According to r2SCAN, WMn2Ge (P4/mmm, No. 123) ((001) biaxial strain, ε = +2.25%) (remark: doubtful: two programs disagree under PBEsol) has an optical constant n at 589 nm of 4.321 and an imaginary part of the refractive index at 589 nm of 4.396.

According to r2SCAN, WSn2O6 (P42/mnm, No. 136) has an optical constant n at 589 nm of 1.664, an optical constant n at 193 nm of 1.656 and an imaginary part of the refractive index at 193 nm of 0.890.

At the r2SCAN level, Mo2IrCo5 (Amm2, No. 38) (remark: doubtful: two programs disagree under PBEsol) shows an optical constant n at 589 nm of 5.644, an imaginary part of the refractive index at 589 nm of 5.099 and an imaginary part of the refractive index at 193 nm of 2.420.

According to LDA, Hf2TiSe3Te3 (P3m1) has an optical constant n at 589 nm of 3.103, an optical constant n at 193 nm of 1.911 and an imaginary part of the refractive index at 193 nm of 1.729.